Calculated properties

PBEsol on HSE06 geometries predicts that Hf(i) in monoclinic HfO2 (charge -1, spin 1/2, about C1 symmetry, nucleus: Hf with 7 O at 2.04 to 2.25 Å, 5.16 Å from the atom with the most spin) (remark: hardly checked against measurements for such a metal; the orbital term is left out, and may be large; the isotropic part lacks core polarization) has an isotropic component of the ¹⁷⁷Hf hyperfine tensor of 23.8 MHz and a ¹⁷⁷Hf dipolar HFC A_dip (A∥ = A_iso + 2A_dip) of 0.46 MHz.

PBEsol on HSE06 geometries predicts that Va(Zr) in monoclinic HfZrO4 (Pc) (polar orthorhombic phase, Hf and Zr in alternate (001) planes, charge -3, spin 1/2, about C1 symmetry, nucleus: Hf with 7 O at 2.01 to 2.28 Å, 2.12 Å from the atom with the most spin) (remark: this charge is never the stable one; the isotropic part lacks core polarization) has an isotropic component of the ¹⁷⁷Hf hyperfine tensor of -19.4 MHz and a ¹⁷⁷Hf dipolar HFC A_dip (A∥ = A_iso + 2A_dip) of -0.61 MHz.